Computed values

V_O near the a-Al2O3/β-Ga2O3(-201) interface, 0.8 Å into the β-Ga2O3 from interface 2, at a site bonded to 3 Ga by TASK (remark: one site in one model; includes a wider rearrangement of the stack; the same calculation in HSE06 missed its lab check) => effective electron correlation energy, U_eff, of the defect in charge state +1 -0.63 eV
layered hexagonal AlN doped with 16.7 cat% Sc, held flat, stress-free, one quasi-random Al40Sc8N48 cell by r2SCAN+rVV10 => effective coordination number (ECN) of Al 4.6, average bond distance of Al to its bonded neighbors 1.961 Å, effective coordination number (ECN) of Sc 4.9, average bond distance of Sc to its bonded neighbors 2.093 Å, effective coordination number (ECN) of N 4.6, average bond distance of N to its bonded neighbors 1.978 Å
gas-phase dissociative ionization e⁻ + NiCp2 → NiCp⁺ + Cp + 2 e⁻ by ωB97M-V//ωB97X-D3(BJ) (remark: not checked against measurements) => thermodynamic threshold energy at 0 K 10.31 eV
the reaction Mo((CH3)3CN)2(N(CH3)2)2* → Mo((CH3)3CN)2(CH3NCH2)(N(CH3)2)* + H* on Mo(110) precovered with 3.4 C2H5 per nm², 1.75 nm² cell by RPBE//rev-vdW-DF2 (remark: the layer rearranges into a higher form than its reference, and a lower one may exist; the reactant is unbound in this method, so this means little) => activation energy from the adsorbed reactant 0.59 eV